Q: What does PBE give for Pt2Si3 [P63/mmc, #194] (remark: doubtful: it includes the strain energy of another functional's geometry)?
A: The E_f is -0.51 eV/atom.

Task: estimate the PBE result for a nanosheet of W2Mo2Se6TeS.
Answer: E_f -0.60 eV/atom

Q: What does LDA give for CdBiO2Cl [P21/m]?
A: The E_f is -1.29 eV/atom.

Q: What does r²SCAN give for ordered PbSe0.8Te0.2 [C2/m, #12] (remark: doubtful: it includes the strain energy of another functional's geometry)?
A: The E_f is -0.65 eV/atom.